When RhZrSi [Pnma, No. 62] is calculated with r²SCAN, the E_f is -1.16 eV/atom. We ran r²SCAN on Pd₆La₂B [R3̄m, No. 166] and found that its E_f is -0.76 eV/atom. We ran r²SCAN on CoFe₅HfSc₂ [P3̄m1, No. 164] and found that its E_f is -0.25 eV/atom. When PbPdTe2F2 [R-3m] is calculated with r²SCAN, the E_f is -1.35 eV/atom.